First-principles data

## ordered As₂S₁.₅Te₁.₅ in Cm
rev-vdW-DF2 results
mean atomic volume: 24.6 A^3/atom

## UCo₄Sn in F4̄3m, +1% uniaxial strain parallel to [111]
DFT (PBEsol) results
D(E) averaged from about 0.2 eV below to about 0.2 eV above E_F: 1.256 states/eV per atom
E(ε) − E(0): 0.840 meV/atom
σ_uniaxial (tensile > 0): 1.983 GPa

## MgV₂ZrO₆ in R3, ferromagnetically ordered
DFT (PBEsol) results
total magnetic moment per atom: 0.40 μB per atom

## HfZr₂VN₄ in Cm, -1.5% uniaxial strain parallel to [100]
HISS results
calculated energy band gap: 0.00 eV